Computed values

FeNi3 (Cmmm); DFT (r2SCAN); Fe local moment: 3.05 μB; vs lab value: Fe0.25Ni0.75 (Pm-3m): ordered moment = 3.1 μB (single crystal, for Fe, 300 K, atomically ordered, neutron scattering)
Ag2AuIn (I-4m2); DFT (r2SCAN); spectral reflectance R(λ) at 450 nm: 65 %; spectral reflectance R(λ) at 550 nm: 70 %; spectral reflectance R(λ) at 633 nm: 73 %; spectral reflectance R(λ) at 650 nm: 74 %
LiAgRhF5 (C2/c); DFT (r2SCAN); effective hole mass along the crystallographic c axis: 2.0 mₑ; hole effective mass perpendicular to the bc plane: 40 mₑ
Gd2Ti3Ge4 (Pnma); DFT (r2SCAN); Ge 4s electron count per atom (filled states): 1.3; occupied Ge 4s band centre relative to EF: -8.74 eV; Ge 4p electron count per atom (filled states): 3.1; occupied Ge 4p band centre relative to EF: -2.65 eV
ScZrAl (I4mm); DFT (r2SCAN); plasma frequency: 3.72 eV; rms electron group velocity at EF: 4.01 ×10⁵ m/s; ρλ: 15.0 ×10⁻¹⁶ Ω m²; ωp,min: 2.58 eV; ωp,max: 4.18 eV; electrical resistivity times electron mean free path (ρ·λ) for transport along the best axis: 12.3 ×10⁻¹⁶ Ω m²
LaRhPdSbAs (P4/nmm); DFT (r2SCAN); PDOS(EF) of lanthanum 5d orbitals per eV per atom of La: 0.31; PDOS(EF) of lanthanum 4f orbitals per eV per atom of La: 0.10; PDOS(EF) of rhodium 4d orbitals per eV per atom of Rh: 0.40; PDOS(EF) of palladium 4d orbitals per eV per atom of Pd: 0.27; PDOS(EF) of antimony 5s orbitals per eV per atom of Sb: 0.066; PDOS(EF) of antimony 5p orbitals per eV per atom of Sb: 0.23
Pd9PtGa2 (P4/mmm); DFT (r2SCAN); ε2^inter(3 eV): 12; ε2^inter(5 eV): 6.1
RaSrBiCmO6 (P-1); DFT (r2SCAN); formation energy from the elements: -2.52 eV atom⁻¹